According to r2SCAN with HSE06's shift, glassy As<sub>7</sub>Sb<sub>39</sub>Te<sub>54</sub> (at.%) (remark: a learned potential made the glass; this method failed a lab check: Tauc gap, between like materials) has a computed Tauc gap of 0.599 eV.
At the r2SCAN with HSE06's shift level, amorphous Si50K30P15Na5 oxide (remark: a learned potential made the glass) shows a computed Tauc gap of 6.44 eV and a refractive index at 633 nm of 1.465.
According to r2SCAN with HSE06's shift, glassy Sb<sub>60</sub>S<sub>30</sub>Si<sub>10</sub> (remark: a learned potential made the glass; this method failed a lab check: Tauc gap, between like materials) has a computed Tauc gap of 0.299 eV.
According to r2SCAN with HSE06's shift, amorphous Ge18Sb8Se74 (remark: a learned potential made the glass; this method failed a lab check: Tauc gap, between like materials) has a computed Tauc gap of 1.73 eV.
At the r2SCAN with HSE06's shift level, glassy Hf<sub>0.68</sub>Al<sub>0.17</sub>Si<sub>0.15</sub>O<sub>0.766</sub>N<sub>0.766</sub> (remark: a learned potential made the glass) shows a computed Tauc gap of 3.61 eV and a refractive index at 633 nm of 2.294.
According to r2SCAN with HSE06's shift, glassy As<sub>13</sub>Se<sub>56</sub>S<sub>31</sub> (at.%) (remark: a learned potential made the glass; this method failed a lab check: Tauc gap, between like materials) has a computed Tauc gap of 1.76 eV.
According to r2SCAN with HSE06's shift, amorphous As40Se50Te10 (remark: a learned potential made the glass; this method failed a lab check: Tauc gap, between like materials) has a computed Tauc gap of 1.27 eV.
At the r2SCAN with HSE06's shift level, glassy (Ta<sub>2</sub>O<sub>5</sub>)<sub>0.407</sub>(Bi<sub>2</sub>O<sub>3</sub>)<sub>0.22</sub>(TiO<sub>2</sub>)<sub>0.374</sub> (remark: a learned potential made the glass) shows a computed Tauc gap of 4.14 eV and a refractive index at 633 nm of 2.236.
According to r2SCAN with HSE06's shift, glassy As<sub>12</sub>Sb<sub>50</sub>Se<sub>16</sub>S<sub>22</sub> (at.%) (remark: a learned potential made the glass; this method failed a lab check: Tauc gap, between like materials) has a computed Tauc gap of 0.635 eV.
According to r2SCAN with HSE06's shift, amorphous As30Ge20Sb18Te32 (remark: a learned potential made the glass; this method failed a lab check: Tauc gap, between like materials) has a computed Tauc gap of 0.465 eV.
According to r2SCAN with HSE06's shift, glassy Si<sub>0.82</sub>Al<sub>0.18</sub>O<sub>0.488</sub>N<sub>0.948</sub> (remark: a learned potential made the glass) has a computed Tauc gap of 5.07 eV and a refractive index at 633 nm of 1.886.
At the r2SCAN with HSE06's shift level, amorphous Al48Si27Y25 oxynitride with 20% N (remark: a learned potential made the glass) shows a computed Tauc gap of 5.10 eV and a refractive index at 633 nm of 1.821.
At the r2SCAN with HSE06's shift level, glassy Hf<sub>0.7</sub>Sc<sub>0.3</sub>O<sub>0.74</sub>N<sub>0.74</sub> (remark: a learned potential made the glass) shows a computed Tauc gap of 3.27 eV and a refractive index at 633 nm of 2.462.
According to r2SCAN with HSE06's shift, glassy (SiO<sub>2</sub>)<sub>0.63</sub>(La<sub>2</sub>O<sub>3</sub>)<sub>0.212</sub>(TiO<sub>2</sub>)<sub>0.158</sub> (remark: a learned potential made the glass) has a computed Tauc gap of 4.96 eV and a refractive index at 633 nm of 1.816.
At the r2SCAN with HSE06's shift level, glassy (Ta<sub>2</sub>O<sub>5</sub>)<sub>0.463</sub>(Bi<sub>2</sub>O<sub>3</sub>)<sub>0.389</sub>(TiO<sub>2</sub>)<sub>0.148</sub> (remark: a learned potential made the glass) shows a computed Tauc gap of 3.99 eV and a refractive index at 633 nm of 2.283.
At the r2SCAN with HSE06's shift level, glassy Ge<sub>10</sub>Si<sub>19</sub>Te<sub>57</sub>S<sub>14</sub> (at.%) (remark: a learned potential made the glass; this method failed a lab check: Tauc gap, between like materials) shows a computed Tauc gap of 0.828 eV.